DFT results

According to r2SCAN+rVV10, C9H11FN2O3 (space group P-1) has a ∂Eg/∂p of -57.0 meV/GPa, a calculated dE_g/d ln V of 0.72 eV, a calculated rate of change of the minimum vertical gap with the natural logarithm of volume of 0.75 eV and an inverse volume compressibility of 12.7 GPa.
At the r2SCAN+rVV10 level, YLa2Te4 (space group I-42d) shows an absorptive part ε2 of the interband dielectric function averaged from 800 to 2500 nm of 5.3.
According to r²SCAN, Mo2FeS4 (space group C2/c) has an electron occupation of the 3d subshell per iron atom of 6.4, an occupied Fe 3d band centre relative to the VBM of -3.21 eV, an electron occupation of the 4d subshell per molybdenum atom of 5.2, an occupied Mo 4d band centre relative to the VBM of -3.26 eV, an electron occupation of the 3p subshell per sulfur atom of 4.5 and an occupied S 3p band centre relative to the VBM of -4.47 eV.
At the r²SCAN level, Al2ZnY2 (space group P4/mbm) shows a (ρλ)_max (worst transport axis) of 35.2 ×10⁻¹⁶ Ω m².